Compound  Space group  Case  Functional  Remark  Result
Si(100)-2×1 with the dangling bond of every dimer atom saturated by one Cl  -  etch step (*O)(*Si)(*SiCl)SiCl + HCl(g) → (*Si)(*SiCl)SiCl2···*OH (HCl adding across the Si-O back bond; O inserted in one of its back bonds), periodic slab with a lateral area of 1.18 nm²  RPBE//r²SCAN+rVV10  r2SCAN+rVV10 missed its lab check on barriers  reaction barrier measured from the adsorbed initial state 1.85 eV; energy of the transition state with respect to the infinitely separated reactants 1.88 eV; reverse barrier height 0.06 eV; overall reaction barrier, taken as the greatest climb from any state to one after it 1.88 eV
dissociation of adsorbed CH2CC into adsorbed CHCC and H on Mo(321)  -  -  optB88-vdW//rev-vdW-DF2  the same calculation in rev-vdW-DF2 missed its lab check  forward activation barrier from the adsorbed reactant 0.56 eV
a single Ru adatom on Cu(111)  -  -  transition-state theory on PBEsol with r²SCAN+rVV10's prefactor  the same calculation in r2SCAN+rVV10 missed its lab check on barriers; only a scale, as the barrier is under 3 kT  hopping rate per path in the easiest direction at 25 °C 8.9e+11 s⁻¹; hopping rate per path in the easiest direction at 100 °C 1e+12 s⁻¹; hopping rate per path in the easiest direction at 250 °C 1.2e+12 s⁻¹; hopping rate per path in the easiest direction at 400 °C 1.3e+12 s⁻¹
a-SiO2 with OH coverage of 4.1 nm⁻²  -  Cl atom (bonded to Ta; Cl-Ta 2.26 Å) of intact adsorbed TaCl5, coverage 0.69 × 10¹⁴ cm⁻²  HSE06 ΔSCF on r²SCAN+rVV10 geometries  not checked against measurements; one small patch, and a learned potential made the glass; the surface is metastable, as it has a lower form  Cl 2p3/2 core-level shift relative to Cl bonded to Ta in gas-phase TaCl5 (heavy-atom neighbor at 2.27 Å) -1.18 eV
Ru(EtCp)(dmpd) adsorbed on Ru(0001)  -  dmpd: 2,4-dimethylpentadienyl  RPBE//rev-vdW-DF2  the same calculation in rev-vdW-DF2 missed its lab check; an adsorbed state has a lower form, perhaps behind a barrier  adsorption energy (negative values indicate binding) 0.62 eV; formation energy, ΔE_form, using solid Ru, CH4 gas and H2 gas as references 16.76 eV
CH3CH(CH3)NC(CH3)NC(CH)CH3* → CH3CH(CH3)NC(CH3)N* + CH3CCH* on Co/Si-terminated CoSi(100)  -  -  harmonic transition-state theory on RPBE//rev-vdW-DF2  -  log10 of the forward rate coefficient in s⁻¹ at 200 °C 9.3; log10 of the forward rate coefficient in s⁻¹ at 300 °C 10.1; log10 of the forward rate coefficient in s⁻¹ at 400 °C 10.6; 300 °C reverse rate constant per site at unit coverages, log10(k/s⁻¹) 4.9
a-InGaZnO4 at a low density of 4.75 g/cm³  -  Zn atom (bonded to 4 O; 3.61 Å from the defect) (the higher in shift of 2 such) at interstitial H (charge +1; as a hydroxyl; nearest metals In at 2.6 Å, In at 2.6 Å, Ga at 2.8 Å, Zn at 3.4 Å and In at 3.5 Å)  r²SCAN  not checked against measurements; a learned potential made the glass; without the cell's charged background, about 0.2 eV higher per unit of positive charge; with the core hole its sign may differ  Zn 1s binding energy shift in the initial-state approximation, relative to the Zn mean in the pristine film -0.27 eV; change in the atom's initial-state Zn 1s binding energy on introducing the defect 0.01 eV
free-standing (100)-oriented film of polar orthorhombic HfO2 (Pmn21, 3 cation layers thick)  -  indices based on a 3.4 × 5.1 × 3.8 Å unit cell, bare surfaces  one-shot HSE06 on r²SCAN+rVV10 orbitals and geometries  not checked against measurements; it may have no barrier to the lower form; only metastable; the k-mesh can miss a band edge  IP (average of both sides) 5.96 eV; electron affinity referenced to the mean vacuum level of the two surfaces 1.93 eV; computed band-gap energy (counting any surface states) 4.03 eV
β-Si3N4  -  carbon–hafnium complex (C_Si–Hf_Si), charge 0, C1 but nearly Cs symmetry, local vibrational mode: the highest of 2, mainly a stretch of N-C  RPBE at r²SCAN's lattice  -  ω_harm 1316 1/cm
the gas-phase reaction HMe-amd → CH3NC(CH3)NCH2 + H2  -  HMe-amd: N,N'-dimethylacetamidine  transition-state theory on ωB97M-V//PBE0-D3(BJ) with Lindemann falloff  this method missed its lab check on main-group rates  common logarithm of the gas-phase rate coefficient in s⁻¹ at 300 °C, N2 pressure 100 Pa -17.0
[Co(C2H4O7P2)(H2O)4]²⁻(aq)  -  octahedral, quartet, ligand bound by 2 phosphoryl O, protonated at alcohol O; ligand, in any protonation state: 1-hydroxyethane-1,1-diphosphonate  B3LYP-D4/C-PCM with no outer waters  -  shortest bond length from Co to the ligand's phosphoryl O 2.049 Å; longest bond length from Co to the ligand's phosphoryl O 2.057 Å; shortest Co–Ow bond distance 2.164 Å; longest Co–O(H2O) bond 2.190 Å
Al3Sc  Pm-3m, cubic  SISF on (111), 1/3[-1-12] shift, biaxially compressed by 2% parallel to the fault  r²SCAN  rough  dilatation normal to the fault plane -0.03 Å
HCl adsorbed on bare bixbyite Y2O3(111)  -  coverage 0.52 per nm², reacted: split into Cl (on Y) and H (on O), 1 Cl-H bond opened  RPBE-D3//r²SCAN+rVV10  not checked against measurements; other products may be lower  reactive adsorption energy relative to the gas-phase molecule (negative = exothermic) -3.06 eV
amorphous In-Ga-Zn oxide (In:Ga:Zn = 2:2:1)  -  Ga atom (bonded to 5 O at 1.84 to 2.11 Å), defect-free, quenched sample 5  r²SCAN with semicore states  such values missed their lab check; a learned potential made the glass; the sign means little, as η is near 1  ⁷¹Ga NMR quadrupolar coupling parameter C_Q 29.7 MHz
a shorted capacitor of polar (Pca21) Hf0.5Zr0.5O2 (111) between Ru(0001) electrodes  -  6 cation planes thick, ordered alloy, hcp Ru strained to fit the film, abrupt single-domain model, polarization counted from cubic fluorite, with 1 O removed for each outermost cation at its top interface, polarized away from the top interface, planes counted from the interface that the polarization points away from  r²SCAN+rVV10  not checked against measurements  mean Bader charge per cation in cation plane 1 2.13 e; mean Bader charge per cation in cation plane 2 2.67 e; mean Bader charge per cation in cation plane 3 2.67 e; mean Bader charge per cation in cation plane 4 2.67 e; mean Bader charge per cation in cation plane 5 2.67 e; mean Bader charge per cation in cation plane 6 2.51 e
Ba-doped polar orthorhombic ZrO2 (Pca2₁) with Ba on 3.12% of cation sites and charge-compensating vacancies on 1.56% of O sites  -  film orientation (001), biaxial strain +1%, one Zr31BaO63 SQS, switching path: uniform, via Pbcm, oxygen through the cation planes  GGA-PBEsol  the same calculation in r2SCAN+rVV10 missed its lab check; real films switch at far lower fields  Ec (intrinsic, max. path slope, forward) 15.0 MV/cm; intrinsic switching field from the maximum slope of the energy path, backward 14.7 MV/cm
12.5 cation% Ce-substituted m-phase HfO2 (P21/c) with sequential dopant filling of contiguous cation layers stacked along the a direction of the polar phase  -  fully relaxed Hf28Ce4O64 supercell  r²SCAN+rVV10  -  mean Born dynamical charge of Ce 5.46 e; mean Born dynamical charge of Hf 5.20 e; mean Born dynamical charge of O -2.62 e
gaseous HfPh(OMe)3⁻  -  doublet, anion of: trimethoxo(phenyl)hafnium  ωB97X-D3(BJ)  the ion is at best metastable  charge on the Hf atom from Hirshfeld population analysis (HPA) 0.48 e; Hirshfeld charge on the phenyl ligand -0.45 e; q_min (Hirshfeld, one OMe ligand) -0.35 e; max. Hirshfeld charge per OMe ligand -0.33 e; Hf Hirshfeld spin population 0.77; Hirshfeld spin population on the phenyl ligand 0.05
the reaction CH3C(O)N* → CH3CO* + N* on Ni(111)  -  -  harmonic transition-state theory on optB88-vdW//rev-vdW-DF2  the same calculation in rev-vdW-DF2 missed its lab check on barriers  log10 of the forward rate coefficient in s⁻¹ at 200 °C 2.0; log10 of the forward rate coefficient in s⁻¹ at 300 °C 3.8; log10 of the forward rate coefficient in s⁻¹ at 400 °C 5.1; 300 °C reverse rate constant per site at unit coverages, log10(k/s⁻¹) 6.8
bare anatase TiO2(101)  -  ordered monolayer of the sulfonic acid C18H38O3S (R-SO3H → RSO3* + H*, R = octadecyl, H* on a surface anion), 5.17 molecules per nm², 2 per cell  r²SCAN+rVV10 on rev-vdW-DF2 geometries  not checked against measurements  reaction energy per molecule relative to the uncoated surface and gas-phase molecules (negative = favorable) -3.11 eV
GaN  F-43m, cubic  Y_Ga at the (111) intrinsic stacking fault, charge state 0  r²SCAN  not checked against measurements  ΔE_seg (site adjacent to the fault plane, nearest position, negative = segregation favored) -0.155 eV; change in fault energy per 1% of sites, estimated for a dilute random solid solution -6.5 mJ/m²
AlCl3/diamond(100)-2×1 (bare, symmetric dimers)  -  coverage 0.99 × 10¹⁴ cm⁻², molecular state  rev-vdW-DF2//r²SCAN+rVV10  the same calculation in r2SCAN+rVV10 missed its lab check; partly dissociated, with a bond stretched by over 18%; counts from the monomer, though the vapour can be largely dimers  E_ads (negative for stable adsorption) -2.14 eV
AlN  P6_3mc, hexagonal  ordered Fe-for-Al substitution (1 per 8 Al sites), wurtzite-type, uncharged Al7FeN8 cell in space group P3m1, [0001] tensile loading with all other stresses relaxed to zero  HSE06 on r²SCAN geometries  not checked against measurements; earlier instabilities weren't tested  ideal tensile strength (ITS) estimate at the critical strain from r2SCAN 40.8 GPa
WP2  Cmc21  r2SCAN structure, axes a < c < b  LAK  -  ballistic-limit conductance per cross-sectional area, current crossing the (001) plane 0.207 ×10¹⁵ S/m²; ballistic-limit conductance per cross-sectional area, current crossing the (100) plane 0.189 ×10¹⁵ S/m²; ballistic-limit conductance per cross-sectional area, current crossing the (010) plane 0.107 ×10¹⁵ S/m²; ballistic-limit conductance per cross-sectional area, current crossing the (110) plane 0.185 ×10¹⁵ S/m²; ballistic-limit conductance per cross-sectional area, current crossing the (101) plane 0.189 ×10¹⁵ S/m²; ballistic-limit conductance per cross-sectional area, current crossing the (011) plane 0.201 ×10¹⁵ S/m²